When cubic K1 Pd2 (#227) is calculated with r2SCAN, harmonic, the minimum optical phonon frequency at q = 0 (r2SCAN, imaginary given as negative) is 100 cm⁻¹, the highest Γ-point phonon frequency without LO-TO splitting (r2SCAN) is 207 cm⁻¹, the r2SCAN minimum phonon frequency ω_min over cell-doubling modes (< 0 if imaginary) is 60 cm⁻¹, the frequency of the leading phonon instability in r²SCAN (negative, 0 if no mode is unstable) is 0 cm⁻¹, the highest frequency in the r²SCAN phonon dispersion is 207 cm⁻¹ and the avg. phonon freq. (DFT, r2SCAN) is 127 cm⁻¹. When orthorhombic Os2 P2 Th1 (#62) is calculated with r2SCAN+rVV10, harmonic, the minimum optical phonon frequency at q = 0 (r2SCAN, imaginary given as negative) is 77 cm⁻¹, the highest Γ-point phonon frequency without LO-TO splitting (r2SCAN) is 483 cm⁻¹, the r2SCAN minimum phonon frequency ω_min over cell-doubling modes (< 0 if imaginary) is 46 cm⁻¹, the frequency of the leading phonon instability in r²SCAN (negative, 0 if no mode is unstable) is 0 cm⁻¹, the highest frequency in the r²SCAN phonon dispersion is 492 cm⁻¹ and the avg. phonon freq. (DFT, r2SCAN) is 221 cm⁻¹. When rhombohedral S2 Sb2 Se1 (#166) is calculated with r2SCAN+D4, harmonic, the minimum optical phonon frequency at q = 0 (r2SCAN, imaginary given as negative) is 53 cm⁻¹, the highest Γ-point phonon frequency without LO-TO splitting (r2SCAN) is 281 cm⁻¹, the r2SCAN minimum phonon frequency ω_min over cell-doubling modes (< 0 if imaginary) is -48 cm⁻¹, the frequency of the leading phonon instability in r²SCAN (negative, 0 if no mode is unstable) is -48 cm⁻¹ and the highest frequency in the r²SCAN phonon dispersion is 281 cm⁻¹. When rhombohedral N6 Ti3 W2 (#166) is calculated with r2SCAN+rVV10, harmonic, the minimum optical phonon frequency at q = 0 (r2SCAN, imaginary given as negative) is 48 cm⁻¹, the highest Γ-point phonon frequency without LO-TO splitting (r2SCAN) is 706 cm⁻¹, the r2SCAN minimum phonon frequency ω_min over cell-doubling modes (< 0 if imaginary) is 6 cm⁻¹, the frequency of the leading phonon instability in r²SCAN (negative, 0 if no mode is unstable) is 0 cm⁻¹, the highest frequency in the r²SCAN phonon dispersion is 706 cm⁻¹ and the avg. phonon freq. (DFT, r2SCAN) is 390 cm⁻¹. When monoclinic C3 O2 Ti5 (#12) is calculated with r2SCAN, harmonic, the minimum optical phonon frequency at q = 0 (r2SCAN, imaginary given as negative) is 159 cm⁻¹, the highest Γ-point phonon frequency without LO-TO splitting (r2SCAN) is 691 cm⁻¹, the r2SCAN minimum phonon frequency ω_min over cell-doubling modes (< 0 if imaginary) is 86 cm⁻¹, the frequency of the leading phonon instability in r²SCAN (negative, 0 if no mode is unstable) is 0 cm⁻¹, the highest frequency in the r²SCAN phonon dispersion is 692 cm⁻¹ and the avg. phonon freq. (DFT, r2SCAN) is 396 cm⁻¹. When L12 FePd3 (#221) is calculated with r2SCAN, harmonic, the minimum optical phonon frequency at q = 0 (r2SCAN, imaginary given as negative) is 131 cm⁻¹, the highest Γ-point phonon frequency without LO-TO splitting (r2SCAN) is 218 cm⁻¹, the r2SCAN minimum phonon frequency ω_min over cell-doubling modes (< 0 if imaginary) is 35 cm⁻¹, the frequency of the leading phonon instability in r²SCAN (negative, 0 if no mode is unstable) is 0 cm⁻¹, the highest frequency in the r²SCAN phonon dispersion is 256 cm⁻¹ and the avg. phonon freq. (DFT, r2SCAN) is 148 cm⁻¹. We ran r2SCAN, harmonic on tetragonal ordered BeGe0.5Si0.5N2 (#121) and found that its minimum optical phonon frequency at q = 0 (r2SCAN, imaginary given as negative) is 314 cm⁻¹, its highest Γ-point phonon frequency without LO-TO splitting (r2SCAN) is 886 cm⁻¹, its r2SCAN minimum phonon frequency ω_min over cell-doubling modes (< 0 if imaginary) is 193 cm⁻¹, its frequency of the leading phonon instability in r²SCAN (negative, 0 if no mode is unstable) is 0 cm⁻¹, its highest frequency in the r²SCAN phonon dispersion is 1016 cm⁻¹ and its avg. phonon freq. (DFT, r2SCAN) is 591 cm⁻¹. We ran r2SCAN+rVV10, harmonic on TaHS2 (R3m) and found that its minimum optical phonon frequency at q = 0 (r2SCAN, imaginary given as negative) is 262 cm⁻¹, its highest Γ-point phonon frequency without LO-TO splitting (r2SCAN) is 1468 cm⁻¹, its r2SCAN minimum phonon frequency ω_min over cell-doubling modes (< 0 if imaginary) is 23 cm⁻¹, its frequency of the leading phonon instability in r²SCAN (negative, 0 if no mode is unstable) is 0 cm⁻¹, its highest frequency in the r²SCAN phonon dispersion is 1524 cm⁻¹ and its avg. phonon freq. (DFT, r2SCAN) is 509 cm⁻¹. When rhombohedral I1 Se8 Ti4 Zn1 (#160) is calculated with r2SCAN+rVV10, harmonic, the minimum optical phonon frequency at q = 0 (r2SCAN, imaginary given as negative) is 18 cm⁻¹, the highest Γ-point phonon frequency without LO-TO splitting (r2SCAN) is 326 cm⁻¹, the r2SCAN minimum phonon frequency ω_min over cell-doubling modes (< 0 if imaginary) is 7 cm⁻¹, the frequency of the leading phonon instability in r²SCAN (negative, 0 if no mode is unstable) is 0 cm⁻¹, the highest frequency in the r²SCAN phonon dispersion is 329 cm⁻¹ and the avg. phonon freq. (DFT, r2SCAN) is 150 cm⁻¹. We ran r2SCAN+rVV10, harmonic on monoclinic Se12 Sn1 Th4 Y2 (#12) and found that its minimum optical phonon frequency at q = 0 (r2SCAN, imaginary given as negative) is 24 cm⁻¹, its highest Γ-point phonon frequency without LO-TO splitting (r2SCAN) is 204 cm⁻¹, its r2SCAN minimum phonon frequency ω_min over cell-doubling modes (< 0 if imaginary) is 11 cm⁻¹, its frequency of the leading phonon instability in r²SCAN (negative, 0 if no mode is unstable) is 0 cm⁻¹, its highest frequency in the r²SCAN phonon dispersion is 221 cm⁻¹ and its avg. phonon freq. (DFT, r2SCAN) is 121 cm⁻¹. We ran r2SCAN+rVV10, harmonic on tetragonal Ba2 Hg1 Te2 (#129) and found that its minimum optical phonon frequency at q = 0 (r2SCAN, imaginary given as negative) is 21 cm⁻¹, its highest Γ-point phonon frequency without LO-TO splitting (r2SCAN) is 114 cm⁻¹, its r2SCAN minimum phonon frequency ω_min over cell-doubling modes (< 0 if imaginary) is 9 cm⁻¹, its frequency of the leading phonon instability in r²SCAN (negative, 0 if no mode is unstable) is 0 cm⁻¹, its highest frequency in the r²SCAN phonon dispersion is 138 cm⁻¹ and its avg. phonon freq. (DFT, r2SCAN) is 71 cm⁻¹. We ran r2SCAN, harmonic on NaCl-type PmN and found that its minimum optical phonon frequency at q = 0 (r2SCAN, imaginary given as negative) is -93 cm⁻¹, its highest Γ-point phonon frequency without LO-TO splitting (r2SCAN) is -93 cm⁻¹, its r2SCAN minimum phonon frequency ω_min over cell-doubling modes (< 0 if imaginary) is 95 cm⁻¹, its frequency of the leading phonon instability in r²SCAN (negative, 0 if no mode is unstable) is -93 cm⁻¹ and its highest frequency in the r²SCAN phonon dispersion is 551 cm⁻¹.